DFT results

LAK on r²SCAN geometries predicts that an O atom (bonded to 2 In and 2 Zn at 1.90 to 2.51 Å) in amorphous In-Ga-Zn oxide (In:Ga:Zn = 1:1:4) (defect-free, quenched sample 2) (remark: such values missed their lab check; a learned potential made the glass; the sign means little, as η is near 1) has a quadrupole coupling C_Q of ¹⁷O of -2.44 MHz. DD-r²SCAN gives an antimony-on-gallium substitution (Sb_{Ga}) in hexagonal GaN (global-minimum configuration found for each charge state) (remark: not checked against measurements) a transition level above valence band (+2/+1) of 2.81 eV, a pressure coefficient of the transition level's height above the valence band (+2/+1) of 12 meV/GPa and a pressure coefficient of the transition level's depth below the conduction band (+2/+1) of 25 meV/GPa. HSE06 on r²SCAN geometries predicts that a Zn atom (bonded to 4 O; 3.93 Å from the defect) at an O vacancy holding one H (charge +1; as H on metal; the missing O was bonded to 1 Ga and 3 Zn; nearest metals Zn at 1.8 Å, Zn at 1.9 Å, Zn at 2.6 Å, Ga at 3.0 Å and In at 3.4 Å) in amorphous InGaZnO4 (remark: such values missed their lab check; a learned potential made the glass) has a quadrupole coupling C_Q of ⁶⁷Zn of -13.2 MHz. harmonic transition-state theory on RPBE//rev-vdW-DF2 predicts that the reaction Mo(CH3NCH2)(N(CH3)2)3* → Mo(N(CH3)2)3* + CH3NCH2* on Si-terminated hexagonal MoSi2(10-11) (remark: no saddle, as the path falls straight to the products) has a log10 of the forward rate constant in s⁻¹ (200 °C) of 13.0, a log10 of the forward rate constant in s⁻¹ (300 °C) of 13.1, a log10 of the forward rate constant in s⁻¹ (400 °C) of 13.1 and a log10 of the backward rate constant in s⁻¹ (300 °C, per site at unit coverages) of 1.4. DFT-r2SCAN predicts that an O atom (bonded to 1 In and 3 Zn; 2.86 Å from the defect) at an O vacancy (charge 0; the missing O was bonded to 1 In and 3 Zn; nearest metals In at 1.3 Å, Zn at 1.7 Å, Zn at 2.4 Å, Zn at 2.6 Å and Zn at 3.5 Å) in amorphous In-Zn oxide (In:Zn = 1:2) (remark: such values missed their lab check; a learned potential made the glass) has a quadrupole coupling C_Q of ¹⁷O of 2.34 MHz and a field-gradient asymmetry η of 0.84. HSE06-D3(BJ)//r²SCAN+rVV10 predicts that the etch step Cl2(g) → Cl (on a further Si) + Cl (on a further Si), with the surface's Si-Si and Si-Si and Si-H parted (the first reaction of Cl2 near the Si-Si back bond of (*Si)2SiCl2; once the site has reacted with 1 HCl) on Si(111) terminated with one H per outermost Si atom (1.15 nm² supercell) (remark: not checked against measurements) has an adsorption energy before reaction (negative if bound) of -0.27 eV and a reaction energy (from the separated reactants to the product) of -0.97 eV. r²SCAN+rVV10 predicts that a free-standing (01-12) film of 8 cation layers cut from α (corundum, R-3c) Ga2O3 (indexed on a 5.0 × 5.0 × 13.4 Å cell, with 1 H2O taken up on each face per 27 Å² cell) (remark: not checked against measurements; sensitive to the arrangement of H; the k-mesh can miss a band edge) has an ionisation energy (mean of both faces) of 6.74 eV, an electron affinity (mean of both faces) of 3.56 eV and a calculated band gap (counting any surface states) of 3.18 eV. r²SCAN+rVV10 gives a metal-ferroelectric-metal stack of (001)-oriented P4mm KNbO3 and Pd(001) electrodes at zero bias (16 cation planes thick, ending in NbO2 below and KO above, fcc Pd strained to fit the film, abrupt single-domain model, polarized toward the top interface, at the interface that the polarization points away from) (remark: not checked against measurements) an areal density of contacts from the film's O to the electrode's Pd of 12.7 per nm², a shortest length of contacts from the film's O to the electrode's Pd of 2.19 Å, a mean length of contacts from the film's O to the electrode's Pd of 2.19 Å, an areal density of contacts from the film's Nb to the electrode's Pd of 25.4 per nm², a shortest length of contacts from the film's Nb to the electrode's Pd of 3.03 Å and a mean length of contacts from the film's Nb to the electrode's Pd of 3.03 Å.